First-principles data

With r2SCAN-D4//ωB97X-D3(BJ), we obtain for the gas-phase DEA channel Ta(SiH3)Cl4 + e⁻ → TaCl4⁻ + SiH3 (remark: not checked against measurements; a ground state's spin is unsure) a 0 K thermochemical limit for the reaction of 0.13 eV.

With HSE06 on r2SCAN geometries, we obtain for an O atom (bonded to 2 Ga and 1 Zn; 3.35 Å from the defect) at interstitial H (charge -1; as H on metal; nearest metals Zn at 1.6 Å, Zn at 1.8 Å, Zn at 2.8 Å, Zn at 3.2 Å and Ga at 3.3 Å) in gallium zinc oxide (amorphous, 1 Ga per 2 Zn) (remark: such values missed their lab check; a learned potential made the glass; usually not the lowest form at this charge; includes a lasting rearrangement of the glass) a ¹⁷O C_Q of 5.62 MHz.

With binary-encounter-Bethe (BEB) theory on Hartree-Fock orbitals with an ωB97M-V threshold, we obtain for gaseous TaF5 (name: tantalum pentafluoride) (remark: not checked against measurements; Hartree-Fock's electronic state may differ from DFT's) a peak electron-impact total ionization cross section (TICS) of 7.78 Å² and an electron energy at the ionization cross section maximum of 127 eV.

With r2SCAN+rVV10//rev-vdW-DF2, we obtain for MoBr* + H* → Mo* + HBr* on Mo(111) (remark: the same calculation in rev-vdW-DF2 missed its lab check; probably too high; no saddle, and the path may rise further; the top lies below the separated reactants or products) an activation energy along the proposed path, from separately adsorbed reactants of 2.49 eV.